DFT results

wurtzite ZnSe (P63mc), (11-20) surface, 8.1 Å film by DFT (PBE) -> CBM depth below vacuum 3.79 eV [measured: ZnSe (F-43m): electron affinity = 4.09 eV (300 K)]
MoO3, Ta at the Mo position in a sheet, doped with 25% tantalum by DFT (PBE) (remark: doubtful) -> CBM depth below vacuum 8.01 eV
4H-Ge(10-10) surface, 13.9 Å thick hydrogen-passivated film by HSE06 hybrid DFT -> CBM depth below vacuum 3.34 eV
GaS (P-6m2), sheet, 4 layers by r2SCAN+rVV10 -> CBM depth below vacuum 3.91 eV
MgZnO2, (010) thin film, ~11 Å slab cut parallel to the {10-10} planes of the hexagonal parent structure by optB88-vdW -> CBM depth below vacuum 3.70 eV
In2GaAlP4(010) surface (Cm), d_slab = 6.0 Å by DFT (PBE) -> CBM depth below vacuum 4.33 eV
Ga2S2Se (Cc), (010) surface, 9.8 Å film by DFT (PBEsol) -> CBM depth below vacuum 4.51 eV
chalcopyrite CuInS2(110) surface (I-42d), d_slab = 7.9 Å by DFT (PBEsol) -> CBM depth below vacuum 4.35 eV [measured: CuInS2 (chalcopyrite, I-42d): electron affinity = 4.04 eV]
GeSi3(010) surface (P21/m), 5.8 Å thick hydrogen-passivated film by DFT (PBE) -> CBM depth below vacuum 3.08 eV
InGaAlP3 (Cm), (010) surface, 6.0 Å film by WC -> CBM depth below vacuum 4.75 eV
2H-PbI2 (P-3m1), 2D sheet, thickness 1 layer by rVV10 -> CBM depth below vacuum 3.96 eV
wurtzite InSb (P63mc), (11-20) surface, 4.6 Å film by rev-vdW-DF2 -> CBM depth below vacuum 3.82 eV [measured: InSb (phase not stated): electron affinity = 4.59 eV (77 K)]
Zn5S2Se2Te(100) surface (Imm2), d_slab = 4.0 Å by r2SCAN meta-GGA -> CBM depth below vacuum 3.09 eV
In3Ga2P2As3(11-20) surface (R3m), d_slab = 6.3 Å by DFT (PBE) -> CBM depth below vacuum 4.51 eV
tetragonal AgGaS2(110) surface, d_slab = 6.1 Å by PBE+D3 -> CBM depth below vacuum 3.96 eV
Ca3SnH2(110) surface (Cmcm), d_slab = 20.7 Å by DFT (PBEsol) -> CBM depth below vacuum 2.74 eV